Formula & Space group & Case & measured & Theory & Result \\
\hline
CaCu5-type Fe5Th & - & - & - & r2SCAN & r.m.s. velocity on the Fermi surface 3.74 10⁵ m/s; difference in squared plasma frequency (majority spin minus minority spin) 1.7 eV² \\
K4SSe & R-3m & - & - & r2SCAN & density 2.07 g/cc; decomposition energy (negative if stable) 3 meV atom⁻¹; cohesive energy 2.76 eV atom⁻¹ \\
indium monosulfide & R3m & - & InS (Pnnm): formation enthalpy -138.1 kJ/mol (298.15 K) & r2SCAN & E_f -0.7 eV atom⁻¹ \\
K2P2Pt & Cmcm & - & - & r2SCAN+rVV10 & density 4.33 g/cc; cohesive energy 3.64 eV atom⁻¹ \\
NeCaF2 & Fm-3m & - & - & r2SCAN & calculated band gap E_g 9.0 eV \\
Cl9La & P3 & - & - & r2SCAN+rVV10 & calculated band gap E_g 3.0 eV \\
CInZr2 MAX phase & - & wavelength: 500, thickness: 10 & - & PBE & chroma C* 6; solar absorption efficiency of a flat surface 48 %; luminous transmittance in daylight (10 nm film) 24 %; bandwidth of hyperbolic dispersion 0.00 eV; difference in reflectivity between polarization directions at a wavelength of 500 nm 4 points \\
NSc3Sn & Pm-3m & - & - & PBEsol & density 5.20 g/cc; N(E_F) 0.57 per eV per atom \\
NaTiO(PO4) & P21/c & - & - & HSE06 & calculated E_g^dir 4.96 eV \\
AgCa2NaSb2 & Pmn21 & - & - & HSE06 & calculated E_g^dir 1.04 eV; density 4.69 g/cc; decomposition energy (negative if stable) 21 meV atom⁻¹ \\
CaHfF6 & Fm-3m & - & - & DD-r2SCANH with spin-orbit coupling & calculated band gap E_g 13.7 eV \\
CdO6SnTe & P312 & - & - & HSE06 & calculated band gap E_g 3.3 eV \\
RbBaLaBr6 & P-6 & no spin & - & r2SCAN+rVV10 & average volume per atom 32 Å³ per atom \\
Ca3SbN & Pm-3m & - & - & r2SCAN & density 3.73 g/cc; decomposition energy (negative if stable) -130 meV atom⁻¹; cohesive energy 4.02 eV atom⁻¹ \\
Li3TbBi2 & P-3m1 & - & - & PBEsol, Reuss's bound at 300 K & PBEsol Reuss bulk modulus K_R at 300 K 39 GPa \\
NbSe6W & Pm & - & - & the learned potential PET-MAD, at its own relaxed structure and not DFT's & volume after relaxation with a machine learning potential 23.56 Å³ per atom; formation energy ΔE_f with structures relaxed and evaluated by a machine-learned interatomic potential -0.486 eV atom⁻¹; formation energy with respect to competing phases, with relaxations and energies from the same ML interatomic potential 158 meV atom⁻¹ \\
BiBrCl2 & Immm & - & - & r2SCAN+D4 & average volume per atom 32 Å³ per atom \\
Al4CaSe8Sr & P422 & - & - & r2SCAN & E_f -1.4 eV atom⁻¹ \\
BeLiN2Sc & P3m1 & - & - & r2SCAN & largest principal effective mass of holes 1.11 m_e; energy separation to the next band at the valence band maximum 0.00 eV; smallest splitting between the lowest and next conduction bands near the conduction band minimum 2.77 eV; smallest energy separation to the next band among states near the valence band maximum 0.00 eV \\
beta-vanadyl phosphate & - & - & - & r2SCAN & LTC in the direction of easiest heat flow at 300 K from the phonon Boltzmann equation at the r2SCAN level 9.36 W/(m K); cutoff MFP giving half of the total lattice thermal conductivity at 300 K by the BTE with the r2SCAN meta-GGA 15.9 nm; average lattice thermal conductivity κ_L at 300 K without isotope scattering (Boltzmann transport equation, r2SCAN) 5.35 W/(m K); 4ph scattering rate Γ_4ph normalised by the total rate for heat-carrying modes at 300 K (BTE with r2SCAN force constants) 11 % \\
LiS2Sb & Fdd2 & - & - & r2SCAN+rVV10 & density 3.90 g/cc; cohesive energy 3.42 eV atom⁻¹ \\
Mg6GaAl2 & P-62m & - & - & r2SCAN & net magnetization 0.0 μB per atom \\
O5Pb2Te & C2/c & - & - & DD-r2SCANH with spin-orbit coupling & calculated band gap E_g 3.8 eV \\
BiH2LaNi & P63/mmc & - & - & r2SCAN & frequency of the highest optical mode at q = 0 neglecting LO–TO splitting 1453 cm^-1; wavenumber of the softest optical phonon 69 cm^-1; in-phase vibration frequency of H and its periodic replicas 979 cm^-1 \\
Cu2Pt4Rh3 & C2/m & - & - & r2SCAN+rVV10 & net magnetization 0.1 μB per atom \\
MgCl2 & R-3m & - & - & PBE & valence-band DOS effective mass 11.524 m_e; energy separation to the next band at the valence band maximum 0.14 eV \\
H4InRb & I41/a & - & - & r2SCAN & E_f -0.1 eV atom⁻¹ \\
1T-Li2MnO2 & - & - & - & r2SCAN & net magnetization 0.0 μB per atom \\
UW4C4 & P4/m & - & - & time-dependent r2SCAN & main peak position of the TDDFT energy-loss function 27.9 eV \\
Be3Nb2 & Fdd2 & - & - & PBEsol & logarithmic average phonon frequency ω_log 24.1 meV; defect-free London length λ_L 76 nm; clean-limit coherence length 117 nm; relative width of the superconducting gap distribution on the Fermi surface 35 %; product λ⟨ω²⟩ of EPC constant and mean square phonon frequency 593 meV² \\
Ca2CoPaO6 & R-3 & - & - & r2SCAN+U & density 6.22 g/cc; decomposition energy (negative if stable) 108 meV atom⁻¹ \\
CaClNZn & P63mc & - & - & r2SCAN & density 3.86 g/cc; decomposition energy (negative if stable) 150 meV atom⁻¹; cohesive energy 3.63 eV atom⁻¹ \\